With LDA, we obtain for NaTl-type LiAl a lowest zone-centre optic mode frequency (negative when imaginary) of 287.1 cm-1.

Calculations on 2H-SiGe ([11-20] axis strained uniaxially by -1.5%) with PET-OMAD-S (machine-learned potential) yield a strain energy of 1.981 meV/atom and a σ (uniaxial, tension positive) of -1.995 GPa.

With PET-OMat-S (machine-learned potential), we obtain for TiMo2 (I4/mmm) an elastic constant C44 of 46.17 GPa, a Poisson's ratio (Voigt–Reuss–Hill average) of 0.357, a longitudinal sound speed in the polycrystalline material of 5.665 km s⁻¹, a S-wave velocity of the polycrystalline material of 2.670 km s⁻¹ and a Debye temperature (elastic) of 356.2 K.

Calculations on TaCu5 (P6322) with PBE yield an atomic volume of 13.0 Å3/atom.